{"compound": "Al2 As3 Ga1", "space_group": "P3m1, No. 156", "system": "arsenic-site germanium (GeAs) (next to 1 Al and 3 Ga), substitution level 1/12", "method": "r2SCAN", "remark": "doubtful: the moment doesn't fit the electron count, so bands are partly filled on this k-mesh", "net spin magnetic moment per cell [Bohr magnetons]": 0.548, "largest atomic spin magnetic moment [Bohr magnetons]": 0.103}
{"compound": "Cr3 Hf2 Si1", "space_group": "P63/mmc, No. 194", "system": "hafnium-site lanthanum (LaHf), substitution level 1/12", "method": "SOGGA", "remark": "doubtful: it includes the strain energy of another functional's geometry", "ΔE_sub [eV]": 2.44}
{"compound": "Si1 Ta1 Zr1 (100)", "space_group": "P4/nmm, No. 129", "system": "slab thickness = 9.5 Å", "method": "optB88-vdW", "D(E) averaged from about 0.2 eV below to about 0.2 eV above E_F [states/eV per atom]": 0.869}
{"compound": "Hf4Nb2TiC7", "space_group": "Imm2", "method": "r2SCAN+SOC", "D(E) averaged from about 0.4 eV below to about 0.4 eV above E_F [states/eV per atom]": 0.233}
{"compound": "delta-PtBi2 (110)", "system": "slab thickness = 8.6 Å", "method": "LDA", "remark": "doubtful", "D(E) averaged from about 0.2 eV below to about 0.2 eV above E_F [states/eV per atom]": 0.511}
{"compound": "Ga6Al2N7P", "space_group": "P3m1", "method": "LDA", "remark": "doubtful: it includes the strain energy of another functional's geometry", "formation energy from the elements [eV per atom]": -0.77}
{"compound": "As2 Ga4 In3 Sb5", "space_group": "P1, No. 1", "system": "arsenic-site sulfur (SAs) (next to 3 Ga and 1 In), substitution level 1/4", "method": "AM05", "remark": "doubtful: it includes the strain energy of another functional's geometry", "ΔE_sub [eV]": 0.00}
{"compound": "ordered Mg0.125Zn0.875O", "space_group": "Cm, No. 8", "system": "neutral zinc vacancy (VZn) (site 1 of 5), 32 atoms per supercell", "method": "revTPSS", "remark": "doubtful: the moment doesn't fit the electron count, so bands are partly filled on this k-mesh", "net spin magnetic moment per cell [Bohr magnetons]": 1.867, "largest atomic spin magnetic moment [Bohr magnetons]": 0.335}
{"compound": "As2 Pd4 Sc1", "space_group": "P42/mnm, No. 136", "method": "PET-OMAD-S (machine-learned potential)", "remark": "without LO-TO splitting", "ω_max(Γ) [cm^-1]": 264}
{"compound": "Hg1 Se1 Te4 Zn4 (11-20)", "space_group": "R3m, No. 160", "system": "slab thickness = 8.6 Å", "method": "WC", "ionization energy [eV]": 5.31}
{"compound": "Ca2 Mg1 P3 Pt7", "space_group": "I-4m2, No. 119", "system": "neutral platinum vacancy (VPt) (site 2 of 4), 26-atom supercell, referenced to the pure elements", "method": "PBEsol", "E_f [eV]": 1.73}
{"compound": "Nb2 Ru1 Si2 (100)", "space_group": "P4/mbm, No. 127", "system": "slab thickness = 9.1 Å", "method": "HISS", "calculated bandgap [eV]": 0.00}
{"compound": "Ca1 O2 (010)", "space_group": "Pna21, No. 33", "system": "slab thickness = 7.2 Å", "method": "N12-SX", "calculated bandgap [eV]": 3.93}
{"compound": "TiTaMoIr", "space_group": "F-43m", "system": "(110) surface, 6.6 Å film", "method": "PBEsol", "work function Φ [eV]": 4.68}
{"compound": "Mo1 P2", "space_group": "P21, No. 4", "method": "PBEsol", "volume [Å³/atom]": 14.4}
{"compound": "Ag1 Sb1 Sn2", "space_group": "R-3m, No. 166", "method": "PBEsol", "volume [Å³/atom]": 25.4}